compound & method & remark & adsorbate binding energy (negative = attractive) [eV] & ΔE_form (ref. Mo(s), HCl(g), H2O(g), H2(g)) [eV] \\
\hline
MoOCl3 adsorbed on the Mo/N-terminated (001) surface of β-Mo2N & RPBE//rev-vdW-DF2 & the same calculation in rev-vdW-DF2 missed its lab check & -3.68 & -4.32 \\